First-principles data

With r²SCAN+rVV10, we obtain for orthorhombic Co2PdSiO4 (Fmm2) (+3% isotropic strain within the (001) plane) a maximum local spin moment of 2.551 Bohr magnetons.
With DFT (PBEsol), we obtain for hexagonal Y2Co6Al3B (P-6m2) (uniaxial strain ε = -1% along [0001]) a density of states N(E) averaged over approximately EF ± 0.4 eV of 0.998 states/eV per atom, a maximum local spin moment of 0.000 Bohr magnetons, a strain energy per atom of 0.626 meV per atom and a uniaxial stress (tension positive) of -1.056 GPa.